[r2SCAN] InGaAlN3 (Cm) (remark: doubtful): hole conductivity effective mass (directional harmonic mean) = 0.458 mₑ